Calculated properties

MnRuO$_{3}$(SO$_{4}$) in P-1 by r2SCAN+U+rVV10 (remark: the magnetic order is undecided) → magnetisation 0.20 T, size of the spin polarisation at Fermi level 93 %, lead of parallel spins over the best other order 0.0 meV per magnetic atom
Hf$_{2}$NbFe intermetallic in P3m1 by r2SCAN → density 11.52 g/cm³, energy above competing phases 46 meV/atom, cohesive energy 6.01 eV/atom, states at Fermi level 0.74 per eV per atom
Ti$_{8}$Si (titanium silicide) in P-3m1 by r2SCAN → largest atomic moment 0.55 μB, magnetisation 0.00 T, size of the spin polarisation at Fermi level 0.00 %
BeCN$_{2}$ in P6$_{3}$cm by r2SCAN → shear modulus 122 GPa, Young's modulus 305 GPa